ωB97M-V//ωB97X-D3(BJ) run on the gas-phase dissociation GeHI2⁻ → GeHI⁻ + I (remark: not checked against measurements) finished: ΔE of dissociation at 0 K = 3.05 eV
ωB97M-V//ωB97X-D3(BJ) run on gas-phase dissociation ZnMe(OSiMe3)⁺ → ZnMe + OSiMe3⁺ (rearranged) (remark: not checked against measurements) finished: ΔE of dissociation at 0 K = 1.80 eV
ωB97M-V//ωB97X-D3(BJ) run on the gas-phase dissociation NEtMe⁺ (rearranged) → NEt⁺ (rearranged) + CH3, parent molecule: ethylmethylaminyl radical (remark: not checked against measurements) finished: ΔE of dissociation at 0 K = 4.83 eV
ωB97M-V//ωB97X-D3(BJ) run on gas-phase dissociation SiMe3(OAc)⁺ → SiMe3 + OAc⁺ (rearranged) (remark: not checked against measurements) finished: ΔE of dissociation at 0 K = 4.10 eV
ωB97M-V//ωB97X-D3(BJ) run on gas-phase dissociation WO2(OH)(OtBu)⁺ → WO2(OtBu)⁺ + OH (remark: not checked against measurements) finished: ΔE of dissociation at 0 K = 3.71 eV
ωB97M-V//ωB97X-D3(BJ) run on the gas-phase dissociation LaHEt2⁺ (rearranged) → LaHEt⁺ + C2H5 (remark: not checked against measurements) finished: ΔE of dissociation at 0 K = 0.84 eV
ωB97M-V//ωB97X-D3(BJ) run on dissociation of gaseous ZrF4(NH3)⁻ into ZrF4⁻ and NH3 (remark: not checked against measurements; the ion is at best metastable; a dipole-bound anion wouldn't show in this basis) finished: ΔE of dissociation at 0 K = 0.32 eV
ωB97M-V//ωB97X-D3(BJ) run on the gas-phase dissociation Rh(O)H⁻ → RhH + O⁻ (remark: not checked against measurements; unsure, as CCSD(T) disagrees; a ground state's spin is unsure) finished: ΔE of dissociation at 0 K = 3.80 eV